{"formula": "YMgFe2", "sg": "R3m", "xc": "DFT-r2SCAN", "net spin moment [Bohr magnetons per atom]": 0.0}
{"formula": "B2S2O9", "sg": "C2", "xc": "r²SCAN+rVV10", "calculated density [g/cm3]": 2.81, "decomposition energy (negative if stable) [meV/atom]": -56, "cohesive energy per atom [eV per atom]": 5.20}
{"formula": "Cu2Hg2SiSe5", "sg": "P-4", "case": "spin-unpolarized", "xc": "r²SCAN+rVV10", "calculated density [g/cm3]": 6.75, "cohesive energy per atom [eV per atom]": 3.12}
{"formula": "TaNb4Ni4P4", "sg": "I4/m", "case": "(110)-oriented surface, spin-unpolarized", "xc": "DFT-r2SCAN", "vacuum work function [eV]": 4.1}